Computed values

We ran HSE06 on Te-site N (N$_{\mathrm{Te}}$) in HgCd$_3$Te$_4$ (P$\bar{4}$3m) (remark: further charges may be stable) and found that its E(3+/0) - E$_{VBM}$ is 0.04 eV, its E$_{CBM}$ - E(3+/0) is 1.08 eV, its E(0/-) - E$_{VBM}$ is 0.14 eV and its E$_{CBM}$ - E(0/-) is 0.98 eV.
We ran HSE06 on interstitial Ge in LiAlGe (F-43m) (remark: further charges may be stable) and found that its E(2+/+) - E$_{VBM}$ is 0.37 eV, its E$_{CBM}$ - E(2+/+) is 0.05 eV, its E(+/0) - E$_{VBM}$ is 0.40 eV and its E$_{CBM}$ - E(+/0) is 0.01 eV.
We ran HSE06 on Mg on Al's site in CdAlAsSe (R3m) and found that its E(0/-) - E$_{VBM}$ is 0.07 eV and its E$_{CBM}$ - E(0/-) is 1.93 eV.
We ran r2SCAN with HSE06 band edges on Se on B's site in Cs3B6H12Se4Br (P63mc) (site 6c at 0.23 0.77 0.37) and found that its E(+/0) - E$_{VBM}$ is 2.04 eV, its E$_{CBM}$ - E(+/0) is 3.58 eV, its E(0/-) - E$_{VBM}$ is 2.39 eV and its E$_{CBM}$ - E(0/-) is 3.23 eV.
When Pd at a substitutional site (Pd$_{\mathrm{Si}}$) in c-elemental silicon is calculated with r2SCAN, the E(2+/+) - E$_{VBM}$ is -0.07 eV, the E(+/0) - E$_{VBM}$ is 0.23 eV and the E(0/-) - E$_{VBM}$ is 0.65 eV. As measured, Si (Fd-3m) has a defect level above the valence band of 0.12 eV (single crystal, for Pd, double donor, substitutional, DLTS), a defect level above the valence band of 0.33 eV (for Pd, donor, +/0) and a defect level above the valence band of 0.34 eV (for Pd, acceptor, deep level).
When the O self-interstitial (O$_{\mathrm{i}}$) in KCa$_4$(BO$_3$)$_3$ (Ama2) is calculated with r2SCAN with HSE06 band edges (remark: further charges may be stable), the E(0/2-) - E$_{VBM}$ is 2.42 eV and the E$_{CBM}$ - E(0/2-) is 4.07 eV.
When interstitial Cs in CsNaTe (P4/nmm) is calculated with HSE06, the E(+/0) - E$_{VBM}$ is 2.84 eV and the E$_{CBM}$ - E(+/0) is 0.06 eV.
When Sn on Sb's site in Ti2Ni2GaSb (I-42d) is calculated with HSE06, the E(0/-) - E$_{VBM}$ is 0.04 eV and the E$_{CBM}$ - E(0/-) is 0.67 eV.